Formula; Symmetry; Case; Functional; Remark; Result
h-boron nitride; #194; vacancy–Be defect pair (V(N)–Be(B)), at the measured lattice, charge +1, spin 1/2, about Cs symmetry, nucleus: Be with 3 N at 1.56 to 1.92 Å, part of the defect, 3.0 Å from the atom with the most spin; HSE; this charge is never the stable one; "isotropic ⁹Be hyperfine coupling a 0.86 MHz; axial ⁹Be hyperfine coupling b (A∥ = a + 2b) -0.82 MHz; net spin on the atom (in its Voronoi cell) 0.059 electrons; net p spin on the atom (in its PAW sphere) 0.009 electrons"
4H-carborundum; -; S–Be defect pair (S(C)–Be(Si)), 4H polytype, charge +1, spin 1/2, on the hexagonal site of Si and the quasi-cubic site of C, about C1 symmetry, nucleus: Be with 2 C at 1.77 Å and 1 S at 2.09 Å, part of the defect, 2.08 Å from the atom with the most spin; PBEsol on HSE06 geometries; -; "isotropic ⁹Be hyperfine coupling a 1.22 MHz; axial ⁹Be hyperfine coupling b (A∥ = a + 2b) -1.19 MHz; quadrupole coupling eQVzz/h of ⁹Be -1.44 MHz; net spin on the atom (in its Voronoi cell) 0.045 electrons"